Simulation summary

With GGA-PBEsol, we obtain for the Au-Ag-Ga compound Au2AgGa (space group Pmma) a ΔH_f of -0.1 eV/atom. With r²SCAN, we obtain for Zr3As (zirconium arsenide) (space group I4/mmm) a ΔH_f of -0.4 eV/atom. With r²SCAN, we obtain for Cu3SiO5 (space group Cmc21) a ΔH_f of -1.4 eV/atom. Calculations on PdIn2GeTe5 (space group P31m) with r2SCAN+rVV10 yield a ΔH_f of -0.3 eV/atom.